First-principles data

With scalar-relativistic PBE0, we obtain for an isolated neutral Co–Y atom pair (energy: CM frame, scattering: classical, potential: repulsive part, state: lowest found) (remark: not checked against measurements) a σ_m at 100 eV of 3.56 Å², a σ_m at 300 eV of 2.33 Å², a σ_m at 1000 eV of 1.34 Å² and a σ_m at 3000 eV of 0.700 Å².
Calculations on an isolated neutral O–Mg atom pair (energy: CM frame, scattering: classical, potential: repulsive part, state: lowest found) with scalar-relativistic ωB97M-V (remark: not checked against measurements) yield a σ_m at 100 eV of 1.85 Å², a σ_m at 300 eV of 0.927 Å², a σ_m at 1000 eV of 0.402 Å² and a σ_m at 3000 eV of 0.152 Å².